First-principles data

When a C atom (in C11H22HfN3; bonded to H, 2 C and Hf; one of 4 alike) of reacted HfCp(NMe2)3 (split into C11H22HfN3 (on N and Si) and H (on N)) on bare (0001)-oriented β-Si3N4 surface (adsorbed at a surface density of 0.67 × 10¹⁴ per cm²) is calculated with HSE06 ΔSCF on r2SCAN+rVV10 geometries (remark: its lab check passed, but had no case like this; the surface is metastable, as it has a lower form; other products may be lower), the C 1s binding energy (referenced to the vacuum level of the adsorbate-free surface, calibrated to one measured line) is 290.36 eV.

We ran r2SCAN ΔSCF on r2SCAN+rVV10 geometries on a C atom (in C2H6Ga; bonded to 3 H and Ga; one of 2 alike) of the adsorbed product of the step O-H* + GaMe3 → O-GaMe2* + CH4 on hydroxylated monoclinic ZrO2(-111), with 2.3 terminal OH, 2.3 bridging OH and 2.3 H2O per nm² (coverage 0.75 per nm²) (remark: its lab check passed, but had no case like this; the product may have lower forms) and found that its C 1s binding energy (referenced to the vacuum level of the adsorbate-free surface, calibrated to one measured line) is 288.25 eV.

When a C atom (bonded to 2 H, O and C) of intact adsorbed EtOH on (001) facet of monoclinic-phase HfO2, fluorinated to 7.6 bridging F per nm² (adsorbed at a surface density of 0.95 × 10¹⁴ per cm²) is calculated with HSE06 ΔSCF on r2SCAN+rVV10 geometries (remark: its lab check passed, but had no case like this; one of several forms of this termination; the surface is metastable, as it has a lower form), the C 1s binding energy (referenced to the vacuum level of the adsorbate-free surface, calibrated to one measured line) is 292.47 eV.

We ran PBEsol ΔSCF on r2SCAN+rVV10 geometries on a C atom (bonded to 2 H and 2 C; C-C 1.52 Å) of intact adsorbed BuPO3H2 on amorphous SiO2 with a surface fluorine density of 4.1 nm⁻² (adsorbed at a surface density of 0.69 × 10¹⁴ per cm²) (remark: its lab check passed, but had no case like this; one small patch, and a learned potential made the glass; the surface is metastable, as it has a lower form) and found that its C 1s binding energy (referenced to the vacuum level of the adsorbate-free surface, calibrated to one measured line) is 291.02 eV.